CdInAsS (R3m) (compare: mixture) was studied in RPBE against the same mixture relaxed again, where its energy above the competing-phase mixture (RPBE) equals 17 meV atom⁻¹.

tetragonal ZnBe3Te4 (I-42m, #121) was studied in r2SCAN, where its theoretical density equals 5.21 g/cm³, its energy relative to competing phases equals 10 meV atom⁻¹ and its energy of cohesion equals 3.22 eV atom⁻¹.

orthorhombic HfZr9In2 (Pmmm, #47) was studied in r2SCAN, where its magnetic moment equals 0.00 Bohr magnetons per atom.

Within r²SCAN+U, the (100) surface of monoclinic Sr4Cu2O7 (P2_1/c, #14) is found to have a surface energy of 0.66 J/m^2.

C14 MgCo2 was studied in r²SCAN, from the optical spectrum, where its plasma frequency of the conduction electrons equals 6.02 eV.

Within r²SCAN+rVV10, trigonal Cd2SeS (P3m1, #156) is found to have a maximum acousto-optic figure of merit M_2 for longitudinal waves of 7.74 10⁻¹⁵ s³/kg, a largest Brillouin scattering figure of merit n⁷p²/ρv of 9.0 10⁻⁹ m² s/kg, a pressure coefficient of the mean refractive index of -3.62 10⁻³ per GPa and a max. stress optical coefficient (SOC) of 34.2 per TPa.

Li4Co3Ti3Nb2O16 (Cm) was studied in r²SCAN+U, where its formation energy from the elements equals -2.61 eV atom⁻¹.

Within r²SCAN, for the best-conducting or the mean polarisation, rhombohedral La2NF (R-3m, #166) is found to have a first plasmon energy E_p (best-conducting or mean polarisation) of 2.68 eV.

Within strained cells' stresses (r²SCAN+rVV10), monoclinic Ag2Ga2TeSe3 (C2, #5) is found to have a P-wave modulus M as provided to AMSET of 77 GPa.

Within r2SCAN, FePd4 (I4/m) is found to have a theoretical density of 11.01 g/cm³, an energy relative to competing phases of 26 meV atom⁻¹, an energy of cohesion of 4.34 eV atom⁻¹ and a total DOS at the Fermi energy of 0.82 per eV per atom.

hexagonal Ba3Al3Si2 (P6_3/mmc, #194) was studied in r2SCAN, where its bulk modulus K equals 46 GPa.

Within r2SCAN, the (010) surface of monoclinic lutetium metaphosphate (Cc, #9) (remark: perhaps lowered by a distortion) is found to have a surface energy of 1.40 J/m^2.